Simulation summary

Q: What does r2SCAN give for Mn4GaAl (Cmmm, No. 65) (biaxially strained by -3.6% in the (001) plane)?
A: The lattice constant a is 3.786 Å, the lattice constant b is 8.496 Å, the lattice constant c is 4.020 Å, the density is 8.127 g/cm³, the mean distance to the nearest neighbour is 2.316 Å and the shortest distance from Ga to its first shell of neighbours is 2.416 Å.